Simulation summary

Compound, Space group, Case, Theory, Remark, Result
zircon (ZrSiO4), -, "complex of a F substitutional on O and a P substitutional on Si, charge +1, spin 1/2, about Cs symmetry, nucleus: Si with 4 O at 1.63 to 1.65 Å, 2.72 Å from the atom with the most spin", PBEsol on HSE06 geometries, this charge is never the stable one, spin density integrated over the atom's Voronoi cell 0.023 electrons
amorphous In-Ga-Zn-O (In:Ga:Zn = 1:4:1), -, "O atom (neighbours Ga at 1.86 Å (which has 4 O), Ga at 1.87 Å (4 O), Zn at 2.32 Å (5 O), In at 2.42 Å (4 O); 3.23 Å from the defect) at an O vacancy (charge 0; the missing O was bonded to 1 In and 1 Ga; nearest metals Ga at 1.6 Å, In at 1.7 Å, Ga at 2.8 Å, Zn at 3.0 Å and Ga at 3.7 Å), broadening = 1 eV, energy calibrated to expt. ZnO peak", r2SCAN with half a core hole, such values missed their lab check; a learned potential made the glass, oxygen K-edge XAS onset (0.25 Mb cross-section threshold) 532.37 eV; normalized first moment of the O K-edge XAS spectrum over 528–548 eV 538.73 eV; energy position of peak 1 of 3 in the O K-edge X-ray absorption near-edge structure 536.5 eV; photon energy of O K-edge absorption peak 2 of 3 538.0 eV; O K-edge absorption peak energy (3rd of 3 peaks) 541.5 eV
Al(CH3O)(CH3)2 on Al-terminated D0₂₃-ZrAl3(110), -, -, rev-vdW-DF2, "some starts fell apart, so it may be short-lived", shortest bond from adsorbate Al to surface Al 2.67 angstrom; minimum adsorbate–surface Al–Zr distance 2.97 angstrom; minimum adsorbate–surface C–Al distance 2.16 angstrom; minimum adsorbate–surface O–Al distance 1.87 angstrom; largest Al-C bond length inside the adsorbate 2.29 angstrom; Al-O bond length of the adsorbed species 1.87 angstrom
"Ge-doped BAs (F-43m, 3.12% of As sites substituted, 1.1×10²¹ cm⁻³)", -, "non-SOC calculation, ordered array of neutral impurities, host at its undoped r2SCAN lattice constants", HSE06 on r2SCAN geometries, not checked against measurements, ε_v − ε_F for the undoped host with a jellium background at matched hole concentration 0.392 eV
HfZrO4, Pc, "complex of a La substitutional on Zr and an O vacancy, ordered alloy, lowest-energy configuration for each charge state", DFT-HSE06, not checked against measurements, relaxation volume in charge state 0 8.4 Å3
amorphous In-Ga-Zn oxide (In:Ga:Zn = 2:1:3), -, "O atom (bonded to 1 In and 2 Ga at 1.82 to 2.15 Å), defect-free, quenched sample 6", HSE06 on r2SCAN geometries, "such values missed their lab check; a learned potential made the glass; the sign means little, as η is near 1", NQCC C_Q for ¹⁷O 4.78 MHz
bare (0001)-oriented titanium surface, -, "Hf atom (in Cl2Hf; bonded to 2 Cl, and to 5 Ti of the surface) of reacted HfCl4 (split into Cl2Hf (on Ti) and 2 × Cl (on Ti)), surface coverage 0.84 nm⁻²", r2SCAN on r2SCAN+rVV10 geometries, other products may be lower, "atoms-in-molecules (AIM) charge on Hf in the ground state 0.38 e; net Bader charge of the core-ionized hafnium atom, core-hole charge included -0.10 e; extra electrons in the adsorbate's Bader volumes with the core hole relative to the ground state (overestimate of charge transfer) 1.42"
"CO/α-Al2O3(1-102) adsorption system, bare surface", -, "not dissociated, surface concentration 0.82E14 cm-2", rev-vdW-DF2//r2SCAN+rVV10, -, adsorption energy (negative if bound) -0.65 eV
ScF3(100) slab at its fivefold-coordinated site, -, "reaction Sc(DME)* + 3 F* → Sc vacancy + ScF3(DME)(g) (DME = 1,2-dimethoxyethane) at a top Sc atom (originally bonded to 5 F), simulation cell with a 1.62 nm² cross-section parallel to the surface", HSE06-D3(BJ)//r2SCAN+rVV10, not checked against measurements; includes a rearrangement of the surface; the vacancy's form may be peculiar to r2SCAN+rVV10, etch product desorption energy 5.88 eV
"hydroxylated α-cristobalite SiO2(101) (single silanols, 4.9 OH/nm²)", -, "band of the C-H stretch of CH bonded to two C and Ru (5 modes per cell) at the reacting site before the step O-Ru(C5H5)* + HCOOH → O-Ru(O2CH)* + CpH (earlier: RuCp2 binds at O-H and loses Cp as CpH), cell covering 1.6 square nanometres", r2SCAN+rVV10, -, "average bond length for the stretching mode 1.081 angstrom; interatomic force constant along the bond axis, from the Cartesian Hessian 33.7 eV/Å²"
Pt monomer on Ta(100), -, -, r2SCAN+rVV10, -, "d_TS(ad–Ta), shortest, lowest-barrier hop 2.50 angstrom; adatom height at the transition state of the easiest hop, relative to the clean surface's outermost atom 2.07 angstrom; QTAIM (Bader) charge at the saddle point of the lowest-barrier hop -1.03 e; absolute value of the Hirshfeld-projected spin moment on the adatom, easiest-hop TS 0.00 Bohr magnetons"
"SiH3CH3* → CH3* + SiH3* on I-precovered, Si-terminated NbSi2(10-12) (5.2 I/nm²)", -, 1.53 nm² of surface per periodic cell, optB88-vdW//rev-vdW-DF2, "the same calculation in rev-vdW-DF2 missed its lab check on clean surfaces' barriers; the layer rearranges into a higher form than its reference, and a lower one may exist; an adsorbed state may be short-lived; the surface itself rearranges; a lower path, on which other bonds change too, may exist", reverse E_a relative to isolated adsorbed products 2.76 eV